Computed values

- ZnRbP (P-6m2, hexagonal): optB88-vdW lowest zone-center optical phonon frequency (negative if imaginary) 93.60 cm^-1
- ScCa3NP2 (Immm, orthorhombic): MACE-MPA-0+D3(BJ) (machine-learned potential) lowest zone-center optical phonon frequency (negative if imaginary) 103.1 cm^-1